[DFT (r2SCAN)] SnB2TiSe6 [R-3, No. 148]: electron effective mass m* = 0.39 m0
[DFT (r2SCAN)] CsTaTeO6 [P312, No. 149]: electron effective mass m* = 0.66 m0
[DFT (r2SCAN)] InPO4 (indium(III) phosphate) [I-4, No. 82]: electron effective mass m* = 0.60 m0
[MVS] KAgSiF6 [P312, No. 149]: electron effective mass m* = 0.71 m0
[DFT-PBEsol] Cs2SiCl6 [Fm-3m]: electron effective mass m* = 0.64 m0
[DFT-PBEsol] RbMg4P2As [P4/mmm]: electron effective mass m* = 0.36 m0
[DFT-PBEsol] Sr2SF2 [P-3m1, No. 164]: electron effective mass m* = 0.47 m0
[r2SCAN+D3(BJ)] KNaAu2Se2 [Amm2, No. 38]: electron effective mass m* = 0.42 m0